{"compound": "orthorhombic Bi2Ga2Sc5", "space_group": "Cmce", "method": "r²SCAN", "log moment slope with log volume": -0.06, "hydrostatic bulk modulus [GPa]": 72.2}
{"compound": "NiAs-type CrSb", "method": "r²SCAN", "log moment slope with log volume": 0.73, "hydrostatic bulk modulus [GPa]": 75.6}